First-principles data

compound & system & method & remark & result \\
\hline
amorphous InGaZnO$_{4}$ with a surface OH density of 6.9 nm⁻² & N atom (in C2H7NSi; bonded to 2 C and Si; accepting an H bond from O) of the adsorbed product of the step O-H* + O-SiH(NMe2)2* → (O)2SiH(NMe2)* + HNMe2 (earlier: SiH(NMe2)3 binds at O-H and loses NMe2 as HNMe2), adsorbate coverage of 0.86 per nm² & r2SCAN ΔSCF on r2SCAN+rVV10 geometries & its lab check passed, but had no case like this; one small patch, and a learned potential made the glass; the surface is metastable, as it has a lower form; the product may have lower forms & E$_{B}$(N 1s) (adsorbate-free surface E$_{vac}$ = 0, calibrated to one experimental line) 403.09 eV \\
bare alpha-Al$_{2}$O$_{3}$ (0001) & N atom (bonded to 2 C and Al, and to Al of the surface; one of 3 alike) of intact adsorbed Al(NMe2)3, adsorbate coverage of 0.73 per nm² & r2SCAN ΔSCF on r2SCAN+rVV10 geometries & its lab check passed, but had no case like this; partly dissociated, with a bond stretched by over 18% & E$_{B}$(N 1s) (adsorbate-free surface E$_{vac}$ = 0, calibrated to one experimental line) 403.81 eV \\
(101) face of alpha-cristobalite SiO$_{2}$ carrying 4.9 hydroxyls per square nanometre as single silanols & N atom (in a molecule with no bond to the surface; bonded to C and W; one of 2 alike) of intact adsorbed W(NtBu)2(NMe2)2, adsorbate coverage of 0.61 per nm² & PBEsol ΔSCF on r2SCAN+rVV10 geometries & its lab check passed, but had no case like this & E$_{B}$(N 1s) (adsorbate-free surface E$_{vac}$ = 0, calibrated to one experimental line) 402.84 eV \\
silicon (100) surface in the 2×1 reconstruction with one fluorine atom bonded to each dimer atom & N atom (bonded to 2 C and Sn, and to Si of the surface) of intact adsorbed Sn(NMe2)4, adsorbate coverage of 0.85 per nm² & r2SCAN ΔSCF on r2SCAN+rVV10 geometries & its lab check passed, but had no case like this; at best metastable, as a reacted form is lower & E$_{B}$(N 1s) (adsorbate-free surface E$_{vac}$ = 0, calibrated to one experimental line) 405.38 eV \\
clean GaN(10$\bar{1}$0) slab & surface N atom (bonded to H and 3 Ga; level with the adsorbate-free surface's top heavy atom) beside the adsorbed product of the step NH3 → NH2* + H* (NH3 dissociates at a bond to H), adsorbate coverage of 1.01 per nm² & r2SCAN ΔSCF on r2SCAN+rVV10 geometries & its lab check passed, but had no case like this; the product may have lower forms & E$_{B}$(N 1s) (adsorbate-free surface E$_{vac}$ = 0, calibrated to one experimental line) 402.89 eV; N 1s core-level shift with respect to the substrate line 1.10 eV; N 1s XPS shift due to initial-state effects, measured from the substrate's own peak 0.39 eV; final-state component of the N 1s CLS (referenced to the substrate line) 0.71 eV \\
OH/4H-SiC(0001) (1 OH on every top-layer Si) & N atom (bonded to 2 C and Zr; accepting an H bond from O; one of 4 alike) of intact adsorbed Zr(NMe2)4, adsorbate coverage of 1.02 per nm² & PBEsol ΔSCF on r2SCAN+rVV10 geometries & its lab check passed, but had no case like this; an idealized termination; at best metastable, as a reacted form is lower & E$_{B}$(N 1s) (adsorbate-free surface E$_{vac}$ = 0, calibrated to one experimental line) 402.80 eV \\
uncovered (110) face of tungsten & N atom (bonded to 2 C and Si, and to W of the surface) of intact adsorbed trimethyl(pyrrolidino)silane, adsorbate coverage of 0.88 per nm² & PBEsol ΔSCF on r2SCAN+rVV10 geometries & its lab check passed, but had no case like this & N 1s BE (vs. E$_{F}$, one-point calibration to experiment) 399.45 eV \\
clean TiN(100) slab & N atom (in C4H12NSi; bonded to H, C and Si, and to Ti of the surface) of the adsorbed product of the step SiH2(NHtBu)2 → SiH2(NHtBu)* + NHtBu*, adsorbate coverage of 0.86 per nm² & PBEsol ΔSCF on r2SCAN+rVV10 geometries & its lab check passed, but had no case like this; the program warned about the relaxation's electronic state; the product may have lower forms; the hole is probably overscreened in this small cell & N 1s BE (vs. E$_{F}$, one-point calibration to experiment) 399.73 eV; N 1s core-level shift with respect to the substrate line 2.30 eV \\
(10$\bar{1}$0)-oriented AlN whose outermost Al atoms each carry one NH$_{2}$ and whose outermost N atoms each carry one H & surface N atom (bonded to 3 H and Al; donating an H bond to Br, donating an H bond to N; 0.1 Å above the adsorbate-free surface's top heavy atom) beside reacted HBr (split into Br (with no bond to the surface) and H (on N)), adsorbate coverage of 1.08 per nm² & HSE06 ΔSCF on r2SCAN+rVV10 geometries & its lab check passed, but had no case like this; other products may be lower & E$_{B}$(N 1s) (adsorbate-free surface E$_{vac}$ = 0, calibrated to one experimental line) 404.02 eV; N 1s core-level shift with respect to the substrate line 3.08 eV \\
amorphous HfO$_{2}$ with a surface OH density of 6.7 nm⁻² & N atom (in C9H17N2Zr; bonded to 2 C and Zr) of the adsorbed product of the step O-H* + ZrCp(NMe2)3 → O-Zr(C5H5)(NMe2)2* + HNMe2, adsorbate coverage of 0.84 per nm² & r2SCAN ΔSCF on r2SCAN+rVV10 geometries & its lab check passed, but had no case like this; one small patch, and a learned potential made the glass; the product may have lower forms & E$_{B}$(N 1s) (adsorbate-free surface E$_{vac}$ = 0, calibrated to one experimental line) 401.83 eV \\
NiSi(010) (clean surface, Pnma indexing, b = shortest axis) & N atom (bonded to 2 C and Hf, and to Ni of the surface) of intact adsorbed Hf(NEtMe)4, adsorbate coverage of 0.44 per nm² & RPBE ΔSCF on r2SCAN+rVV10 geometries & its lab check passed, but had no case like this; the thin slab distorts; the surface is metastable, as it has a lower form & N 1s BE (vs. E$_{F}$, one-point calibration to experiment) 398.74 eV \\
hydroxylated wurtzite ZnO(10-10), with 3.0 terminal OH, 3.0 bridging OH and 3.0 H2O per nm² & N atom (in C8H25HfN4; bonded to 2 C and Hf; one of 3 alike) of reacted Hf(NMe2)4 (turned into C8H25HfN4 (with H from the slab, on O)), coverage 0.75 per nm² & HSE06 ΔSCF on r2SCAN+rVV10 geometries & its lab check passed, but had no case like this; other products may be lower & E$_{B}$(N 1s) (adsorbate-free surface E$_{vac}$ = 0, calibrated to one experimental line) 402.46 eV \\
β-Si$_{3}$N$_{4}$(0001) (6.0 NH$_{2}$/nm², 6.0 NH/nm²) & N atom (in a molecule with no bond to the surface; bonded to 2 C and Ta; N-C 1.45 Å, N-Ta 2.04 Å; one of 4 alike) of intact adsorbed Ta(NMe2)5, adsorbate coverage of 0.67 per nm² & r2SCAN ΔSCF on r2SCAN+rVV10 geometries & its lab check passed, but had no case like this & E$_{B}$(N 1s) (adsorbate-free surface E$_{vac}$ = 0, calibrated to one experimental line) 401.96 eV; N 1s core-level shift with respect to the substrate line 1.54 eV; N 1s XPS shift due to initial-state effects, measured from the substrate's own peak 1.32 eV; final-state component of the N 1s CLS (referenced to the substrate line) 0.22 eV \\
clean m-ZrO$_{2}$($\bar{1}$11) & N atom (bonded to H, N and C) of intact adsorbed benzotriazole, adsorbate coverage of 0.75 per nm² & PBEsol ΔSCF on r2SCAN+rVV10 geometries & its lab check passed, but had no case like this & E$_{B}$(N 1s) (adsorbate-free surface E$_{vac}$ = 0, calibrated to one experimental line) 407.48 eV \\
bare cubic TaN(100), distorted & N atom (bonded to H, C and N, and to Ta of the surface) of intact adsorbed benzotriazole, coverage 0.65 per nm² & RPBE ΔSCF on r2SCAN+rVV10 geometries & its lab check passed, but had no case like this; the thin slab distorts; the surface is metastable, as it has a lower form; the slab is probably too thin, so it may be 0.4 eV off & N 1s BE (vs. E$_{F}$, one-point calibration to experiment) 400.72 eV; N 1s core-level shift with respect to the substrate line 2.27 eV \\
uncovered (110) face of molybdenum & N atom (bonded to 2 C and Hf) of intact adsorbed Hf(NEt2)4, adsorbate coverage of 0.65 per nm² & RPBE ΔSCF on r2SCAN+rVV10 geometries & its lab check passed, but had no case like this; the hole is probably overscreened in this small cell; a charge-transfer final state, so the main line may lie higher & N 1s BE (vs. E$_{F}$, one-point calibration to experiment) 397.99 eV \\